compound & symmetry & functional & hole effective mass m$_h$* harmonically averaged over directions [m_0] \\
\hline
SnZnTeSe & P3m1 & r2SCAN+rVV10 & 0.423 \\